Calculated properties

crystal & case & method & remark & transition level below conduction band (0/-2) [eV] \\
\hline
oxygen interstitial (O_i) in amorphous InGaZnO$_{4}$ & site hosting a peroxide (O₂²⁻) unit at defect charge 0, one O lying 2.16 and 2.40 Å from two In atoms, the other 1.86 Å from Ga and 2.24 Å from In & DFT-r2SCAN & a learned potential made the glass; not checked against measurements, and a related check on crystals missed; the RPA puts such levels lower in energy; one site in one model & 1.07 \\